First-principles data

Calculations on rhombohedral Cd2HfTiO6 [R3] with mBJ (remark: doubtful) yield a conduction-band effective mass of 1.86 m_e.

Calculations on trigonal Se (under uniaxial strain of +1% in the [11-20] direction) with DFT (LDA) (remark: doubtful: it relaxed to a cell whose proportions differ from the given one's by over 8%) yield a conduction-band effective mass of 0.06 m_e.

With DFT (PBEsol), we obtain for Sc2SiGeO7 [Cm] a conduction-band effective mass of 2.20 m_e.

Calculations on tetragonal NaBiHf2O6 [P4mm] with DFT (PBE) yield a conduction-band effective mass of 0.97 m_e.

With DFT (r2SCAN), we obtain for Cd5HgS6 [P3m1] (+2.25% shear strain between [0001] and [11-20]) a conduction-band effective mass of 0.13 m_e.

With RPBE+D3, we obtain for tetragonal SnF4 [I4/mmm] (at p = 2 GPa) a conduction-band effective mass of 0.56 m_e.

Calculations on 2H-WSe2 [P63/mmc] (biaxially strained by +1% in the (0001) plane) with GLLB-SC yield a conduction-band effective mass of 0.49 m_e.

Calculations on orthorhombic CrO3 [Ama2] (biaxially strained by -3.6% in the (001) plane, cell otherwise fixed) with DFT (PBE) (remark: doubtful: the k-points may have missed a band edge, or a crossing of bands) yield a conduction-band effective mass of 4.72 m_e.

Calculations on orthorhombic GaAlN2 [Pmn21] (biaxially strained by +3% in the (100) plane) with PW91 yield a conduction-band effective mass of 0.23 m_e.

Calculations on orthorhombic CuH2AsO4 [Pna21] (under uniaxial strain of -1.5% in the [010] direction) with DFT (PBE) (remark: doubtful: the gap is so narrow that the bands may be inverted) yield a conduction-band effective mass of 0.52 m_e.

With PBE+D3(BJ), we obtain for ZrPtS2Se2 [P2/m] (remark: doubtful) a conduction-band effective mass of 0.43 m_e.

Calculations on monoclinic TaVO5 [Pm] with PBE+U (remark: doubtful) yield a conduction-band effective mass of 1.25 m_e.

Calculations on cubic Na2YAuF6 [Fm-3m] with PBEsol+SOC yield a conduction-band effective mass of 0.61 m_e.

With optB88-vdW, we obtain for scheelite-type AgTcO4 (under uniaxial strain of +2% in the [001] direction) (remark: doubtful) a conduction-band effective mass of 1.04 m_e.

Calculations on cubic LaBaAlTiO6 [F-43m] with SCAN (remark: doubtful) yield a conduction-band effective mass of 1.65 m_e.

With DFT (PBE), we obtain for tetragonal B2Te5 [I4/m] a conduction-band effective mass of 0.36 m_e.

Calculations on orthorhombic AlTaO4 [Pbcn] (biaxially strained by -0.5% in the (001) plane) with DFT (LDA) (remark: doubtful) yield a conduction-band effective mass of 0.83 m_e.

With rSCAN, we obtain for Ge3Sn3N8 [R-3m] a conduction-band effective mass of 0.16 m_e.

With DFT (r2SCAN), we obtain for orthorhombic Sr2OCl2 [Cmmm] (constrained to the Sr2OBr2 lattice) a conduction-band effective mass of 0.45 m_e.

With TPSS, we obtain for orthorhombic ScGe2TaO6 [Amm2] a conduction-band effective mass of 0.54 m_e.

With DFT (PBEsol), we obtain for monoclinic SnSi3O8 [C2/m] a conduction-band effective mass of 0.37 m_e.

With DFT (PBE), we obtain for monoclinic Mg2GeSiO6 [Cc] (under uniaxial strain of +3.6% in the [010] direction) a conduction-band effective mass of 0.44 m_e.

Calculations on MgPb4S3Se2 [Cm] (+3% shear strain between [001] and [010]) with DFT (PBE) yield a conduction-band effective mass of 0.22 m_e.

With DFT (PBE), we obtain for HfZrO4 [Pc] (remark: doubtful) a conduction-band effective mass of 2.01 m_e.

Calculations on monoclinic Cd2WMoO8 [P2] (under uniaxial strain of +2.4% in the [001] direction) with DFT (PBE) (remark: doubtful: the k-points may have missed a band edge, or a crossing of bands) yield a conduction-band effective mass of 1.58 m_e.

With DFT (PBEsol), we obtain for monoclinic TiSiO4 [P2] (+1.5% shear deformation between [100] and [001]) (remark: doubtful) a conduction-band effective mass of 5.05 m_e.

Calculations on trigonal YInN2 [P3m1] with DFT (LDA) yield a conduction-band effective mass of 0.12 m_e.

Calculations on monoclinic Zn2GeSiN4 [P21] with DFT (LDA) yield a conduction-band effective mass of 0.28 m_e.

With DFT (PBEsol), we obtain for CdZnS2 [P3m1] (+4.5% biaxial strain in the (0001) plane, other dimensions held) a conduction-band effective mass of 0.11 m_e.

Calculations on rhombohedral InAlO3 [R32] with DFT (PBE) yield a conduction-band effective mass of 0.25 m_e.

Calculations on cubic LiLaHfTiO6 [F-43m] (at p = 10 GPa) with DFT (r2SCAN) yield a conduction-band effective mass of 0.63 m_e.

Calculations on monoclinic BaSrHfZrO6 [P2/m] (at p = 6 GPa) with RPBE yield a conduction-band effective mass of 0.51 m_e.